First-principles data

formula & space group & functional & cell volume per atom [Å3/atom] \\
\hline
SnSiO₄ & Pmn2₁ & MACE-MPA-0 (machine-learned potential) & 10.2 \\